First-principles data

## Ga$_2$AlP$_2$Sb (P3m1)
r²SCAN results
elastic stiffness constant C$_{33}$: 156.4 GPa
elastic stiffness constant C$_{44}$: 39.44 GPa
Poisson's ratio ν$_H$ in the Hill approximation: 0.242
H$_V$ (empirical estimate): 6.935 GPa
polycrystalline longitudinal sound velocity: 5.665 km/s
transverse elastic wave velocity in the polycrystal: 3.303 km/s